reduced-density amorphous InGaZnO4 (ρ = 4.75 g cm⁻³), Ga atom (bonded to 4 O at 1.83 to 1.86 Å) (the higher in coupling of 2 such), undefected host, quenched structure no. 8 by LAK on r2SCAN geometries (remark: such values missed their lab check; a learned potential made the glass) -> ⁷¹Ga quadrupole coupling constant (C_Q) -7.1 MHz
a-In-Ga-O (cation ratio In:Ga = 1:1), Ga atom (bonded to 4 O; 2.81 Å from the defect) at an O vacancy (charge +2; the missing O was bonded to 1 In and 2 Ga; nearest metals Ga at 2.3 Å, Ga at 2.3 Å, Ga at 2.6 Å, Ga at 2.8 Å and In at 3.1 Å) by LAK on r2SCAN geometries (remark: such values missed their lab check; a learned potential made the glass; the sign means little, as η is near 1) -> ⁷¹Ga quadrupole coupling constant (C_Q) -10.5 MHz
amorphous Ga2O3, Ga atom (bonded to 4 O; 3.67 Å from the defect) at interstitial H (charge +1; as a hydroxyl; nearest metals Ga at 2.4 Å, Ga at 2.4 Å, Ga at 2.7 Å, Ga at 2.7 Å and Ga at 2.7 Å) by LAK on r2SCAN geometries (remark: such values missed their lab check; a learned potential made the glass) -> ⁷¹Ga quadrupole coupling constant (C_Q) -18.5 MHz
amorphous In-Ga-Zn-O (In:Ga:Zn = 1:3:2), Ga atom (bonded to 5 O; to 4 O without the defect; 2.43 Å from the defect) at interstitial H (charge -1; as a hydroxyl; nearest metals Ga at 2.4 Å, Zn at 2.6 Å, In at 2.9 Å, Zn at 3.0 Å and Zn at 3.0 Å) by r²SCAN (remark: such values missed their lab check; a learned potential made the glass; metals trap two of the electrons, and in HSE06 such forms are almost never as stable as charge +1; includes a lasting rearrangement of the glass) -> ⁷¹Ga quadrupole coupling constant (C_Q) 18.8 MHz, quadrupole asymmetry parameter η 0.87